{"compound": "InAu2AgBa", "space_group": "I-4m2", "method": "r2SCAN meta-GGA", "shortest Au–Au bond length [Å]": 2.80, "shortest Ag–Au bond length [Å]": 2.84, "shortest Au–In bond length [Å]": 2.84, "shortest Ba–Au bond length [Å]": 3.45}
{"compound": "Ga2BiKI6", "space_group": "R3", "method": "r2SCAN+rVV10", "formation energy [eV/atom]": -0.62}